Computed values

| Crystal | System | Functional | Remark | d$_{avg}$ of the bonds involved in the stretching mode [Å] |
|---|---|---|---|---|
| amorphous SiO$_2$ with 4.1 OH/nm² | band of the Si-O stretch of O bonded to Ru and Si (one mode per cell) at the reacting site before the step O-H* + O-Ru(C5H5)* → (O)2Ru* + CpH (earlier: RuCp2 binds at O-H and loses Cp as CpH), cell area 1.5 nm² | GGA-PBEsol | one small patch, and a learned potential made the glass | 1.593 |